Computed values

According to PET-OMat-S (machine-learned potential), a neutral N_i center in orthorhombic Ba2Rh5Ge4 (#69) (33-atom supercell, referenced to the pure elements) has a defect formation energy of 0.33 eV.